Sc2Ir3In2 (space group Cm); r2SCAN; volume: 18 Å³/atom
YCu2Ga2 (space group P4/nmm), (100) slab, 6.1 Å film; LDA; surface energy: 1.6 J/m2